Formula	Functional	First reactant's reacting W–C bond length [Å]	W-C Mayer BO (reacting bond, reactant 1)	Atomic charge of W in the first reactant from Hirshfeld population analysis [e]	Bond distance d(H–I) (reactant 2, reacting bond) [Å]	Mayer bond index for the H-I bond that reacts in the second reactant
homogeneous gas-phase protolytic reaction between W(CH3)6 and HI producing W(CH3)5I and CH4	ωB97X-D3(BJ)	2.13	1.09	0.64	1.61	0.99